At the WC level, PbMgKCs (Ama2) shows an atomic volume of 43.0 A^3/atom.
According to PET-OMat-S (machine-learned potential), Al6Zn6ErY2 (Fmmm) has an atomic volume of 18.5 A^3/atom.